DFT results

At the GGA-PBEsol level, a neutral Pt vacancy in TaPt5Zn (P4/mmm) (Pt-rich) shows a defect formation energy of 1.62 eV.

According to r2SCAN+rVV10, a neutral W vacancy defect in RuW₂Se₄ (ruthenium tungsten selenide) (P1̄) (μ_W at the W-rich limit) has a defect formation energy of 2.83 eV.

According to r²SCAN, a neutral Sn vacancy in Zr3Au4Sn4 (P-43m) (Sn-rich) has a defect formation energy of 3.14 eV.

According to r²SCAN, a neutral Mn vacancy in YMnBi2 (P-3m1) (Mn-rich) has a defect formation energy of 1.36 eV.

At the r2SCAN+rVV10 level, a neutral Se vacancy in LiSr3AlSb2Se2 (P21/c) (Se-rich) shows a defect formation energy of 5.21 eV.

According to r2SCAN+rVV10, a neutral I vacancy defect in CaMgBiI (calcium magnesium bismuth iodide) (P3m1) (μ_I at the I-rich limit) has a defect formation energy of 3.69 eV.

At the r2SCAN+rVV10 level, a neutral In vacancy defect in γ-InSe (R3m) (μ_In at the In-rich limit) shows a defect formation energy of 2.47 eV.

At the HSE level, a neutral O vacancy defect in Li₂Mg₃ZrO₆ (lithium magnesium zirconium oxide) (Fddd) (μ_O at the O-rich limit) shows a defect formation energy of 6.88 eV.

According to r²SCAN, a neutral Bi vacancy in K3Bi3Se4S2 (P-3m1) (Bi-rich) has a defect formation energy of 3.51 eV.

At the r²SCAN level, a neutral Si vacancy defect in Si₂₅C₂₃ (P3m1) (μ_Si at the Si-rich limit) shows a defect formation energy of -0.76 eV.

At the r²SCAN level, a neutral Ag vacancy defect in Ba₂AgP (barium silver phosphide) (R3̄m) (μ_Ag at the Ag-rich limit) shows a defect formation energy of -0.08 eV.

According to r2SCAN+rVV10, a neutral Te vacancy defect in Ag₂MgSnTe₄ (silver magnesium tin telluride) (I4̄2m) (μ_Te at the Te-rich limit) has a defect formation energy of 1.74 eV.

At the HSE level, a neutral S vacancy defect in AlSi₂S (R3̄m) (μ_S at the S-rich limit) shows a defect formation energy of 4.30 eV.

According to r²SCAN, a neutral O vacancy defect in CdTi₄(AsO₄)₆ (P1̄) (μ_O at the O-rich limit) has a defect formation energy of 1.85 eV.

At the r²SCAN level, a neutral O vacancy in spinel MgGa2O4 (Fd-3m) (O-rich) shows a defect formation energy of 5.91 eV.

At the r²SCAN level, a neutral Ga vacancy defect in Li₄GaAl₃O₈ (lithium gallium aluminum oxide) (P1) (μ_Ga at the Ga-rich limit) shows a defect formation energy of 10.25 eV.

At the r²SCAN level, a neutral O vacancy defect in ScGa(BO₃)₂ (R3̄) (μ_O at the O-rich limit) shows a defect formation energy of 6.45 eV.

At the r2SCAN+rVV10 level, a neutral Mo vacancy in Mo4SiSe8 (F-43m) (Mo-rich) shows a defect formation energy of 1.60 eV.

At the r²SCAN level, a neutral Zn vacancy defect in PdZn₁₅P₃₂ (palladium zinc phosphide) (P1) (μ_Zn at the Zn-rich limit) shows a defect formation energy of 2.47 eV.

At the r2SCAN+rVV10 level, a neutral Se vacancy defect in Sr₃PbSe₄ (strontium lead selenide) (I4/mmm) (μ_Se at the Se-rich limit) shows a defect formation energy of 4.17 eV.

At the r²SCAN level, a neutral O vacancy defect in Pb₂RuIrO₇ (lead ruthenium iridium oxide) (Imma) (μ_O at the O-rich limit) shows a defect formation energy of -0.52 eV.

According to r²SCAN, a neutral Cu vacancy defect in CaY₃CuAu₃GaSi₃ (P6₃/mmc) (μ_Cu at the Cu-rich limit) has a defect formation energy of 1.77 eV.

At the r2SCAN+rVV10 level, a neutral Cd vacancy defect in Cd₂Zn₅I₁₂ (cadmium zinc iodide) (P2₁/m) (μ_Cd at the Cd-rich limit) shows a defect formation energy of 0.57 eV.

According to r2SCAN+rVV10, a neutral Te vacancy defect in CsY₂CuTeSe₃ (Cmcm) (μ_Te at the Te-rich limit) has a defect formation energy of 4.54 eV.